{"formula": "ZrTi2Se6", "sg": "P-3m1, trigonal", "case": "-1.2% uniaxial strain along [1-100]", "xc": "HSE12s", "remark": "doubtful", "calculated energy band gap [eV]": 0.22}
{"formula": "TiSSe", "sg": "Pnma, orthorhombic", "xc": "DFT-PBEsol", "average volume per atom [Å³ per atom]": 20.0}
{"formula": "CdMg2S2Se", "sg": "Cmc21, orthorhombic", "xc": "EV93", "effective mass of electrons [m_e]": 0.28}
{"formula": "Rb2InBiCl6", "sg": "R3, rhombohedral", "xc": "DFT-r2SCAN", "calculated density [g cm⁻³]": 3.339, "average nearest-neighbor distance [Å]": 2.877, "cell parameter a [Å]": 7.947, "average distance from the Rb site to its 6 nearest neighbors [Å]": 3.391}